Computed values

The (01-12) face of delafossite GaCuO<sub>2</sub> (R-3m, rhombohedral) was studied in r2SCAN meta-GGA, where its ionization energy equals 4.92 eV.
The (0001) surface of Li2Sr5Ca10Si4S18 (R-3m) was studied in r²SCAN+rVV10, where its ionization energy equals 3.91 eV.